We ran PET-MAD-S 1.6 (machine-learned potential) on löllingite-type ruthenium diarsenide ((001) in-plane biaxial strain of +2%, no out-of-plane cell relaxation) (remark: without LO-TO splitting) and found that its top optical phonon is 294 cm-1.

We ran DFT (PBEsol) on cubic intermetallic BaCd [Pm-3m] and found that its density of states within about 0.2 eV of the Fermi level is 0.725 states/eV per atom, its mean Fermi velocity is 6.273 10⁵ m/s, its shear modulus (Hill average) is 16.01 GPa, its Young's modulus (Hill average) is 39.38 GPa, its elastic constant C11 is 39.36 GPa and its elastic constant C12 is 16.81 GPa.

We ran DFT (PBEsol) on cubic LiI (lithium iodide) [Fm-3m] and found that its shear modulus (Hill average) is 15.15 GPa, its Young's modulus (Hill average) is 37.20 GPa, its elastic constant C11 is 42.88 GPa, its elastic constant C12 is 12.70 GPa and its elastic constant C44 is 15.19 GPa. In experiments on it, the shear modulus is 10.89 GPa (NaCl structure, polycrystal, 298 K, Voigt-Reuss-Hill average of single-crystal constants, from single-crystal elastic constants), the Young's modulus is 27.45 GPa (NaCl structure, polycrystal, 298 K, Voigt-Reuss-Hill average of single-crystal constants, from single-crystal elastic constants), the C11 is 28.5 GPa (single crystal, 298 K), the C12 is 14 GPa (single crystal, 298 K) and the C44 is 13.5 GPa (rock salt, single crystal).

We ran DFT (PBEsol) on rhombohedral intermetallic Ti3Ta3Al2 [R32] and found that its energy of formation is -0.17 eV/atom.